DFT results

| Formula | Space group | Case | Theory | Result |
|---|---|---|---|---|
| B3AlP3As | Amm2 | at 1.5 GPa | r2SCAN meta-GGA | longest As–X distance (X = first-shell neighbor) 2.260 angstrom; relative change in volume ΔV/V_0 -1.152 % |
| La3Bi6SbAs2 | C2/m | +1% biaxial strain in the (010) plane | r2SCAN meta-GGA | longest As–X distance (X = first-shell neighbor) 3.650 angstrom; lattice strain perpendicular to the (010) planes -0.576 % |
| ordered In0.25Ga0.75As | Pmm2 | +0.5% biaxial strain in the (010) plane | HSE06 hybrid DFT | longest As–X distance (X = first-shell neighbor) 2.625 angstrom; lattice strain perpendicular to the (010) planes -0.271 % |
| Na2AsPS4 | P1 | +1% uniaxial strain along [001] | r2SCAN meta-GGA | longest As–X distance (X = first-shell neighbor) 2.354 angstrom |
| arsenic trifluoride | Pna2_1 | at 4.5 GPa | r2SCAN+D3(BJ) | longest As–X distance (X = first-shell neighbor) 1.761 angstrom |
| Sn3As2SeS5 | P1 | +0.5% biaxial strain in the (010) plane | GGA-PBEsol | longest As–X distance (X = first-shell neighbor) 2.457 angstrom; lattice strain perpendicular to the (010) planes -0.688 % |
| ordered GaP0.25As0.25Sb0.5 | Pmm2 | +0.75% uniaxial strain along [010] | HSE06 hybrid DFT | longest As–X distance (X = first-shell neighbor) 2.526 angstrom; average lateral strain -0.162 % |
| Al4NAs3 | Amm2 | +2% biaxial strain in the (010) plane | r2SCAN meta-GGA | longest As–X distance (X = first-shell neighbor) 2.502 angstrom; lattice strain perpendicular to the (010) planes -1.062 % |
| GeAsSe | Pnna | +2.25% uniaxial strain along [010] | r2SCAN+D3(BJ) | longest As–X distance (X = first-shell neighbor) 2.471 angstrom; average lateral strain -0.635 % |
| Al6As5Sb | C222 | - | r2SCAN meta-GGA | longest As–X distance (X = first-shell neighbor) 2.481 angstrom |
| löllingite-type ruthenium diarsenide | - | +2% uniaxial strain along [001] | r2SCAN meta-GGA | longest As–X distance (X = first-shell neighbor) 2.484 angstrom; average lateral strain -0.342 % |
| ordered AlP0.25As0.75 | Amm2 | at 6 GPa | r2SCAN meta-GGA | longest As–X distance (X = first-shell neighbor) 2.407 angstrom; relative change in volume ΔV/V_0 -6.344 % |